Computed values

Compound	Symmetry	Case	Functional	Result
A15 Nb3Ir	-	-	optB88-vdW	electronic DOS in a window of about ±0.4 eV centered on the Fermi energy 0.821 states/eV per atom
niobium sulfide (NbS2)	-	ultrathin sheet	GFN1-xTB (tight binding)	electronic DOS in a window of about ±0.4 eV centered on the Fermi energy 0.902 states/eV per atom
calcium tin hydride (Ca5Sn3H)	Fmmm, #69	V_{Ca}⁰ (4-fold site), 36-atom cell	r2SCAN	electronic DOS in a window of about ±0.4 eV centered on the Fermi energy 0.468 states/eV per atom
TaVGe	Pnma	Zr substituting for V, 12.5% Zr	HSE06	electronic DOS in a window of about ±0.4 eV centered on the Fermi energy 0.293 states/eV per atom
copper silver hafnium phosphide (Cu3AgHf2P4)	Cm, #8	-	HSE06	electronic DOS in a window of about ±0.4 eV centered on the Fermi energy 0.082 states/eV per atom
U-Ni-Al compound UNi2Al3	Cmmm, #65	Sc_{U}, 1 in 6	PBEsol	electronic DOS in a window of about ±0.4 eV centered on the Fermi energy 1.053 states/eV per atom; spin polarization around the Fermi energy 8.66 %; total spin moment per cell 1.638 μ_B; maximum site-projected spin moment 1.628 μ_B
Mg-Zn-Al compound Mg6ZnAl	P-6m2, #187	Hg_{Al}, 1 in 6	r²SCAN+SOC	electronic DOS in a window of about ±0.4 eV centered on the Fermi energy 0.332 states/eV per atom
VPt12Pd3	P4/mmm	-	PBEsol	electronic DOS in a window of about ±0.4 eV centered on the Fermi energy 1.341 states/eV per atom; modulus of rigidity (Hill average) 86.01 GPa; isotropic Young's modulus in the Voigt–Reuss–Hill (VRH) scheme 233.4 GPa; C11 351.8 GPa; C12 238.8 GPa; C13 226.7 GPa